DFT results

compound	symmetry	case	functional	lattice contribution to the thermal conductivity along a within one grain of size 100 nm [W m-1 K-1]	single-grain lattice thermal conductivity κl (b axis, 100 nm grain) [W m-1 K-1]	intragranular κ_lat along the c axis (grain size 100 nm) [W m-1 K-1]
cupric sulfate	P2₁/m, no. 11	at 300 K	r2SCAN+rVV10	1.8	1.7	0.72